Calculated properties

P-3m1 Pt2Al3(01-12) roughened by a half-monolayer strip of its own atoms between two straight steps, step separation ~17.9 Å, 151 Å² surface supercell | LAK + Boltzmann transport (remark: the same calculation in r2SCAN missed its lab check on pure metals) | 1 - p (0 for a specular surface) 0.573 | dρ/d(1/t) per surface in the thick-film limit, averaged over transport directions 16.69 μΩ cm nm | thick-film resistivity increase times thickness per surface for current along [2-1-10], parallel to the steps 2.86 μΩ cm nm | surface-scattering resistivity × thickness per surface of a thick film, for transport across the steps along [01-1-1] 30.57 μΩ cm nm
pristine Ni-terminated (101) surface of MnP-type NiSi, cleavage plane chosen to leave the surface layer 0.21 Å above the adjacent (Si) layer, primitive (1×1) cell | r2SCAN + Boltzmann transport (remark: this method missed its lab check on pure metals) | 1 - p (0 for a specular surface) 0.488 | dρ/d(1/t) per surface in the thick-film limit, averaged over transport directions 13.13 μΩ cm nm | thickness-normalized surface resistivity contribution, Δρ·t per surface, thick film, [010] current direction 10.97 μΩ cm nm | thickness-normalized surface resistivity contribution, Δρ·t per surface, thick film, [10-1] current direction 15.29 μΩ cm nm | drift-momentum loss fraction 1 − p on electron scattering, as calculated before relaxation (specular = 0) 0.526 | surface-scattering contribution to the resistivity–thickness product per surface, thick-film limit, for fully diffuse scattering (p = 0) 26.90 μΩ cm nm
fcc Ir(111) with an O coverage of 7.8 atoms/nm², randomly deposited and annealed, average of 2 samples, 102 Å² surface supercell | r2SCAN + Boltzmann transport (remark: this method missed its lab check) | 1 - p (0 for a specular surface) 0.930 | thickness-normalized surface resistivity contribution, Δρ·t per surface, thick film 5.45 μΩ cm nm
Pmmn Cu3Al(100) under a thin melt-quenched TiN layer, layer of 43 atoms per nm², mean of 2 samples, 92 Å² surface cell, with the a axis shorter than b | PBEsol + Boltzmann transport (remark: the same calculation in r2SCAN missed its lab check on pure metals; a learned potential made the layer; so thin a layer can crystallize, which makes the result depend on the cell) | 1 - p (0 for a specular surface) 0.923 | dρ/d(1/t) per surface in the thick-film limit, averaged over transport directions 14.90 μΩ cm nm | thickness-normalized surface resistivity contribution, Δρ·t per surface, thick film, [001] current direction 13.68 μΩ cm nm | thickness-normalized surface resistivity contribution, Δρ·t per surface, thick film, [010] current direction 16.12 μΩ cm nm
CsCl-structured RhAl(110) dosed with 6.0 N atoms per nm² at random positions and annealed, average of 2 samples, 100 Å² surface supercell | LAK + Boltzmann transport (remark: the same calculation in r2SCAN missed its lab check on pure metals; a wider cell would probably scatter more; some of the deposited atoms didn't stay) | 1 - p (0 for a specular surface) 0.575 | dρ/d(1/t) per surface in the thick-film limit, averaged over transport directions 16.85 μΩ cm nm | thickness-normalized surface resistivity contribution, Δρ·t per surface, thick film, [001] current direction 20.57 μΩ cm nm | thickness-normalized surface resistivity contribution, Δρ·t per surface, thick film, [1-10] current direction 13.26 μΩ cm nm
Si-terminated fluorite CoSi2(111) under a monolayer of hexagonal BN, as-cut spacing of 0.77 Å from the top layer to the (Co) layer below, A = 147 Å² per surface cell | PBEsol + Boltzmann transport (remark: the same calculation in r2SCAN missed its lab check on pure metals) | 1 - p (0 for a specular surface) 0.334 | thickness-normalized surface resistivity contribution, Δρ·t per surface, thick film 6.21 μΩ cm nm
bcc Mo(211) after random deposition of 8.2 F atoms/nm² and subsequent annealing, average of 2 samples, 146 Å² surface supercell | PBEsol + Boltzmann transport (remark: the same calculation in r2SCAN missed its lab check) | 1 - p (0 for a specular surface) 0.605 | dρ/d(1/t) per surface in the thick-film limit, averaged over transport directions 6.74 μΩ cm nm | thickness-normalized surface resistivity contribution, Δρ·t per surface, thick film, [1-1-1] current direction 6.01 μΩ cm nm | thickness-normalized surface resistivity contribution, Δρ·t per surface, thick film, [01-1] current direction 7.46 μΩ cm nm
Al-terminated CsCl-type RuAl(100) roughened by a half-monolayer strip of its own atoms between two straight steps, step separation ~14.9 Å, 89 Å² surface supercell | r2SCAN + Boltzmann transport (remark: this method missed its lab check on pure metals) | 1 - p (0 for a specular surface) 0.260 | dρ/d(1/t) per surface in the thick-film limit, averaged over transport directions 2.17 μΩ cm nm | thick-film resistivity increase times thickness per surface for current along [010], parallel to the steps 0.59 μΩ cm nm | surface-scattering resistivity × thickness per surface of a thick film, for transport across the steps along [001] 3.79 μΩ cm nm
fcc Rh(111) under a thin melt-quenched TiN layer, layer of 44 atoms per nm², mean of 2 samples, 100 Å² surface cell | PBEsol + Boltzmann transport (remark: the same calculation in r2SCAN missed its lab check; a learned potential made the layer; so thin a layer can crystallize, which makes the result depend on the cell) | 1 - p (0 for a specular surface) 0.822 | thickness-normalized surface resistivity contribution, Δρ·t per surface, thick film 4.29 μΩ cm nm
CsCl-type IrAl(110) with one surface Ir vacancy per cell, lateral cell area of 101 Å² | PBEsol + SOC + Boltzmann transport (remark: the same calculation in r2SCAN missed its lab check on pure metals; a wider cell would probably scatter more) | 1 - p (0 for a specular surface) 0.382 | dρ/d(1/t) per surface in the thick-film limit, averaged over transport directions 16.59 μΩ cm nm | thickness-normalized surface resistivity contribution, Δρ·t per surface, thick film, [001] current direction 14.70 μΩ cm nm | thickness-normalized surface resistivity contribution, Δρ·t per surface, thick film, [1-10] current direction 18.41 μΩ cm nm | diffuse-scattering cross-section of a single defect 19.1 Å² | rise in ρd above the clean-surface value, normalised to one defect per nm² 8.30 μΩ cm nm
CsCl-structured NiAl(110) with 1 S adatom/cell, lateral cell area of 93 Å² | LAK + Boltzmann transport (remark: the same calculation in r2SCAN missed its lab check on pure metals) | 1 - p (0 for a specular surface) 0.539 | dρ/d(1/t) per surface in the thick-film limit, averaged over transport directions 7.49 μΩ cm nm | thickness-normalized surface resistivity contribution, Δρ·t per surface, thick film, [001] current direction 5.97 μΩ cm nm | thickness-normalized surface resistivity contribution, Δρ·t per surface, thick film, [1-10] current direction 9.02 μΩ cm nm | diffuse-scattering cross-section of a single defect 29.0 Å² | rise in ρd above the clean-surface value, normalised to one defect per nm² 4.04 μΩ cm nm
N-adsorbed hcp Ru(0001) surface with one N adatom per surface cell, lateral cell area of 101 Å² | PBEsol + Boltzmann transport (remark: the same calculation in r2SCAN missed its lab check) | 1 - p (0 for a specular surface) 0.444 | thickness-normalized surface resistivity contribution, Δρ·t per surface, thick film 3.19 μΩ cm nm | diffuse-scattering cross-section of a single defect 41.5 Å² | rise in ρd above the clean-surface value, normalised to one defect per nm² 2.98 μΩ cm nm